HfOs2 Laves phase
functional: r²SCAN
theoretical electronic band gap: 0.00 eV
experiment: band gap = 0 eV (C14, a metal, no gap)